Calculated properties

According to r²SCAN on HSE06 geometries, a Si–F defect pair (Si_C–F_C) in 4H-carborundum (4H polytype, charge 0, spin 1/2, on the quasi-cubic site of C and the quasi-cubic site of C, about C1 symmetry, nucleus: Si with 3 C at 1.86 to 1.88 Å, with the most spin) (remark: the isotropic part lacks core polarization) has an isotropic ²⁹Si hyperfine parameter A_iso of -460 MHz and an anisotropic ²⁹Si hyperfine constant b (A∥ = a + 2b) of -55.6 MHz.
According to r²SCAN on HSE06 geometries, a Li–vacancy defect pair (Liᵢ–Vac_Si) in elemental silicon (charge +1, spin 1, about C3v symmetry, nucleus: Si with 4 Si at 2.35 to 2.39 Å, 6.68 Å from the atom with the most spin, mean of 3 alike) (remark: the isotropic part lacks core polarization) has an isotropic ²⁹Si hyperfine parameter A_iso of 2.33 MHz and an anisotropic ²⁹Si hyperfine constant b (A∥ = a + 2b) of 0.88 MHz.